According to PBE, N substituting for O (site 4 of 4) in SnHfSi₂O₈ (space group Cmm2, No. 35) (1 of 16 replaced) has a net spin moment of the cell of 1 μB and a largest spin moment on one atom of 0.550 μB.
At the PBE level, a neutral Y self-interstitial in rock-salt yttrium bismuthide (32-atom supercell) shows a largest shift of a host atom of 0.420 Å.